Simulation summary

r2SCAN+D3(BJ) predicts that MgBi$_4$O$_8$ in P-1, #2 has a volume of 14.9 Å³/atom.